{"formula": "Y2InGe2", "sg": "P4/mbm", "xc": "DFT-r2SCAN", "formation energy [eV atom⁻¹]": -0.8}
{"formula": "Ba16GaAl31O64", "sg": "P1", "xc": "DFT-r2SCAN", "formation energy [eV atom⁻¹]": -3.3}